DFT results

When LaCoB5O10 (P21/c) is calculated with r²SCAN+U, the other spins edge below the valence band top is 0.18 eV and the other spins edge above the conduction band bottom is 1.11 eV.

We ran r2SCAN on Ti4CoNi (P4/mmm) and found that its colour CIELAB (L*) is 80, its colour CIELAB (a*) is -2, its colour CIELAB (b*) is 5 and its colour CIELAB (C*) is 5.

When CoPO5H (#2) is calculated with HSE06, the computed least direct gap is 2.10 eV.

When La4RuPd3 intermetallic (#25) is calculated with r2SCAN, the energy of formation is -0.69 eV/atom.

We ran r2SCAN on Ta2AuZn (P4mm) and found that its permittivity at 633 nm (ε1) is -5.2 and its permittivity at 633 nm (ε2) is 24.

We ran r²SCAN+rVV10 shifted to the HSE06 gap on CsK2LiBr4 (Cmcm) and found that its refractive index at long wavelengths is 1.63, its electronic permittivity is 2.66, its refractive index at 589 nm is 1.66, its birefringence at long wavelengths is 0.006, its birefringence at 589 nm is 0.006 and its Abbe number is 39.

We ran r²SCAN+rVV10 on ZnSb2Te (#160) and found that its volume is 31.1 Å³/atom.

When the 121Sb Mössbauer spectrum of OsMnSb2O6 (#14) is calculated with r2SCAN, the isomer shift against InSb (Sb) is -7.01 mm/s, the quadrupole coupling (Sb) is 10.67 mm/s, the field gradient Vzz (Sb) is -24.3 ×10²¹ V/m² and the field gradient's asymmetry (Sb) is 0.50.

We ran r2SCAN on LiCrO3F (C2/m) and found that its electron mass within layers is 3.7 m_e, its electron density of states mass is 3.6 m_e, its effective density of conduction states at 300 K is 1.7e+20 per cm³, its distance to the next conduction band is 0.05 eV, its hole mass is 11 m_e and its hole mass within layers is 7.9 m_e.

In experiments on CaFe2O4 (orthorhombic, Pnma), the band gap is 1.9 eV. When CaFe2O4 (calcium iron oxide) (#63) is calculated with HSE06, the computed least direct gap is 3.31 eV.

When Ag2Te (silver telluride) (#59) is calculated with r2SCAN, the states at the Fermi level is 0.006 per eV per atom.

When Er(IO3)3 (P21/c) is calculated with r2SCAN, the electron mass (at 3° from the normal to the bc plane) is 1.9 m_e, the electron mass (along b) is 2.5 m_e and the electron mass (at 3° from c) is 3.1 m_e.

When SrLa2Zn intermetallic (#123) is calculated with r2SCAN, the wavelength (dip in reflectance) is 540 nm and the reflectance (dip in reflectance) is 55 %.

When Na2Fe2Cl7 (sodium iron chloride) (#4) is calculated with r²SCAN+U+rVV10, the nearest neighbours (Fe–Cl) is 2.17 Å and the nearest neighbours (Na–Cl) is 2.68 Å.

When C16H28N2O5 (P1) is calculated with HSE06, the computed band gap is 5.12 eV.

When Rb3UNp3S8 (rubidium uranium neptunium sulfide) (#166) is calculated with HSE06, the computed band gap is 1.35 eV.

We ran r2SCAN on Ca4AgZn3 intermetallic (#166) and found that its states at the Fermi level is 0.53 per eV per atom.

We ran r²SCAN shifted to the HSE06 gap on EuH2 (europium hydride) (#62) and found that its refractive index at long wavelengths is 2.54, its electronic permittivity is 6.44, its refractive index at 589 nm is 3.55, its birefringence at long wavelengths is 0.109, its birefringence at 589 nm is 0.685 and its onset of direct absorption at 1 per μm is 1.84 eV.

When CaAgSe2 (P4/mmm) is calculated with r2SCAN, the energy of formation is -1.12 eV/atom.

When La3Cu4Ag2 intermetallic (#12) is calculated with r2SCAN, the colour CIELAB (L*) is 80, the colour CIELAB (a*) is 11, the colour CIELAB (b*) is 13 and the colour CIELAB (C*) is 17.

We ran r2SCAN on Rh2CrAl intermetallic (#225) and found that its mean Bader charge (Rh) is -1.43 e, its mean Bader charge (Cr) is 0.96 e and its mean Bader charge (Al) is 1.91 e.

We ran r2SCAN on Zn13Al3 intermetallic (#38) and found that its interband ε2 (3 eV) is 8.4 and its interband ε2 (5 eV) is 1.3.

We ran r2SCAN on Rh5Pt12Ag intermetallic (#12) and found that its computed band gap is 0.00 eV.

We ran r²SCAN+rVV10 on Rb2CaZnAs2 (rubidium calcium zinc arsenide) (#72) and found that its electron density of states mass is 0.19 m_e, its effective density of conduction states at 300 K is 2.1e+18 per cm³, its distance to the next conduction band is 0.31 eV, its hole mass is 1.3 m_e, its hole density of states mass is 2.8 m_e and its effective density of valence states at 300 K is 1.2e+20 per cm³.

When B2 TcV is calculated with r2SCAN, the reflectance (450 nm) is 59 %, the reflectance (550 nm) is 60 %, the reflectance (633 nm) is 56 % and the reflectance (650 nm) is 55 %.

When Sr2RhPt3Zn4 intermetallic (#115) is calculated with r2SCAN, the plasma frequency is 3.72 eV, the rms Fermi velocity is 5.71 ×10⁵ m/s, the resistivity times mean free path is 21.7 ×10⁻¹⁶ Ω m², the lowest plasma frequency is 2.63 eV, the highest plasma frequency is 4.16 eV and the resistivity times mean free path along best axis is 17.8 ×10⁻¹⁶ Ω m².

We ran r2SCAN on Ba2Zn2In intermetallic (#65) and found that its volume is 32.5 Å³/atom.

When Rb2HgSe2 (Ibam) is calculated with r²SCAN+rVV10, the shear modulus is 7.0 GPa, the Young's modulus is 19.1 GPa, the Poisson ratio is 0.36, the density is 5.05 g/cm³, the hydrostatic bulk modulus is 22.0 GPa and the universal anisotropy index is 1.2.

When LaCuZn intermetallic (#12) is calculated with r2SCAN, the quadrupole coupling size (Cu) is 39.1 MHz, the highest NQR line (Cu) is 19.7 MHz, the field gradient Vzz (Zn) is 3.00 ×10²¹ V/m², the field gradient's asymmetry (Zn) is 0.02, the quadrupole coupling size (Zn) is 8.86 MHz and the highest NQR line (Zn) is 2.66 MHz.

We ran r2SCAN on Ni6Ga2H (Fm-3m) and found that its states at the Fermi level per eV per atom of its element (Ni 3d) is 0.89, its states at the Fermi level per eV per atom of its element (Ga 4s) is 0.079, its states at the Fermi level per eV per atom of its element (Ga 4p) is 0.13 and its states at the Fermi level per eV per atom of its element (H 1s) is 0.011.

When YAg5Zn7 intermetallic (#44) is calculated with r2SCAN, the electrons per atom (filled shells, Y 4d) is 2.5, the band centre from the Fermi level (filled shells, Y 4d) is -2.02 eV, the electrons per atom (filled shells, Ag 4d) is 9.8, the band centre from the Fermi level (filled shells, Ag 4d) is -5.29 eV, the electrons per atom (filled shells, Zn 3d) is 10 and the band centre from the Fermi level (filled shells, Zn 3d) is -7.52 eV.

We ran r²SCAN+rVV10 on CsPaI6 (cesium protactinium iodide) (#166) and found that its band centre from the valence band top (filled shells, I 5p) is -1.72 eV.